DFT results

According to DD-PBE0 on HSE06 geometries, the C(O) defect in monoclinic HfO₂ (charge -1, spin 1/2, on the O site with 4 Hf at a mean 2.20 Å, about C1 symmetry, nucleus: Hf with 6 O at 2.08 to 2.24 Å and 1 C at 2.20 Å, 2.2 Å from the atom with the most spin) (remark: this charge is never the stable one) has a spin density integrated over the atom's Voronoi cell of 0.000 electrons.
At the PBEsol on HSE06 geometries level, Au on Si's site next to interstitial H in diamond cubic Si (Fd-3m) (charge -1, spin 1/2, about C1 symmetry, nucleus: Si with 3 Si at 2.32 to 2.35 Å, 1 Au at 2.45 Å and 1 H at 2.62 Å, with the most spin) shows a spin density integrated over the atom's Voronoi cell of 0.162 electrons.
According to DD-PBE0 on HSE06 geometries, a nearest-neighbor P(Si)–P(Si) pair in β-Si₃N₄ (charge +1, spin 1/2, about C1 symmetry, nucleus: Si with 4 N at 1.72 to 1.75 Å, 5.99 Å from the atom with the most spin) (remark: this charge is never the stable one) has a spin density integrated over the atom's Voronoi cell of 0.008 electrons.
According to PBEsol on HSE06 geometries, a nearest-neighbor V(C)–P(Si) pair in 4H-SiC (4H polytype, charge +2, spin 1/2, on the quasi-cubic site of C and the quasi-cubic site of Si, about C3v symmetry, nucleus: P with 3 C at 1.81 Å, part of the defect and with the most spin) has a spin density integrated over the atom's Voronoi cell of 0.309 electrons.
According to PBEsol on HSE06 geometries, interstitial C in zinc-blende SiGe (F-43m) (an ordered alloy, charge +1, spin 1/2, about C2v symmetry, nucleus: Si with 4 Ge at 2.38 to 2.40 Å, 6.94 Å from the atom with the most spin, mean of 4 alike) (remark: sensitive to the k-mesh) has a spin density integrated over the atom's Voronoi cell of 0.002 electrons.
According to r²SCAN on HSE06 geometries, a nearest-neighbor Fᵢ–As(Si) pair in α-quartz SiO₂ (charge -1, spin 1/2, about C1 symmetry, nucleus: F with 1 As at 1.84 Å, part of the defect, 1.84 Å from the atom with the most spin) (remark: this charge is never the stable one) has a spin density integrated over the atom's Voronoi cell of 0.085 electrons.